At the r²SCAN level, orthorhombic RuMo2V3 (No. 65) shows a wavelength of the reflectance dip of 440 nm and a dip reflectivity R_dip of 58 %.
At the r²SCAN level, cubic RuNiAs (No. 216) shows a volume-specific absorption cross-section σ_abs/V of a small sphere in H₂O (400–700 nm) of 19 μm²/μm³ and a volume-specific absorption cross-section σ_abs/V of a small sphere in H₂O (700–1350 nm) of 5.6 μm²/μm³.
According to r²SCAN, tetragonal Zn2Au5Sr2 (No. 123) has a theoretical band gap of 0.00 eV.
At the r²SCAN level, orthorhombic In8Ag3La3 (No. 71) shows a mean Bader effective charge Q_B of La of 1.38 e, a mean Bader effective charge Q_B of Ag of -0.38 e and a mean Bader effective charge Q_B of In of -0.37 e.
According to r2SCAN+rVV10, trigonal TiInTe2 (No. 164) has a volume-specific absorption cross-section σ_abs/V of a small sphere in H₂O (400–700 nm) of 10 μm²/μm³ and a volume-specific absorption cross-section σ_abs/V of a small sphere in H₂O (700–1350 nm) of 6.8 μm²/μm³.
According to r2SCAN+rVV10, tetragonal ZrLa4As5 (No. 79) has a width of the photon-energy range with hyperbolic dispersion of 0.00 eV and a mean imaginary dielectric constant ε₂ due to interband transitions at wavelengths of 800 to 2500 nm of 3.9.
According to r²SCAN, monoclinic Ga2CuY8 (No. 12) has an average QTAIM atomic volume of Y of 23.2 Å³, an average QTAIM atomic volume of Cu of 35.8 Å³ and an average QTAIM atomic volume of Ga of 37.9 Å³.
According to r²SCAN, tetragonal Al2AuTi2 (No. 127) has an average QTAIM atomic volume of Ti of 12.4 Å³, an average QTAIM atomic volume of Au of 31.5 Å³ and an average QTAIM atomic volume of Al of 12.4 Å³.
According to r²SCAN, tetragonal MgK2H4 (No. 139) has a hole effective mass in the ab plane of 1.1 mₑ and a c-axis hole effective mass of 6.5 mₑ.
According to r2SCAN+U+rVV10 shifted to the HSE06 gap, monoclinic VBa2CsCl8 (No. 10) has a refractive index at 589 nm for light polarized at 9° to a of 1.75, a refractive index at 589 nm nearly normal to the ab plane of 1.77 and a refractive index n_b at 589 nm of 1.77.
According to r²SCAN, HfCoNiGa (F-43m) has an interband imaginary permittivity ε″ at 3 eV of 13 and an interband imaginary permittivity ε″ at 5 eV of 15.
At the r²SCAN level, K4Zn2SnSi (Amm2) shows an electric field gradient (EFG) V_zz at zinc nuclei of -13.8 ×10²¹ V/m², an electric field gradient asymmetry η at the zinc nucleus of 0.25, a magnitude of C_Q(Zn) of 40.7 MHz, a highest ν_NQR(Zn) of 12.1 MHz, an electric field gradient (EFG) V_zz at tin nuclei of -1.62 ×10²¹ V/m² and an electric field gradient asymmetry η at the tin nucleus of 0.32.